Simulation summary

ruthenium deposition on the (0001) face of ruthenium by thermal ALD with (η5-C5H5)Ru(CO)2(CH3), O$_2$ and NH$_3$ dosed in that order, doses: 10 Pa for 2 s then 100 Pa for 10 s then 100 Pa for 10 s, with 5 s purges
functional: a mean-field microkinetic model on rev-vdW-DF2 (worse than guessing on published processes)
remark: this model missed its lab check; the model has no sink for the precursor's carbon, so any that stays limits growth; self-limited growth
net number of Ru atoms deposited per unit area per cycle at 200 °C: 0.94 atoms/nm²
net number of Ru atoms deposited per unit area per cycle at 300 °C: 3.2 atoms/nm²
net number of Ru atoms deposited per unit area per cycle at 400 °C: 3.3 atoms/nm²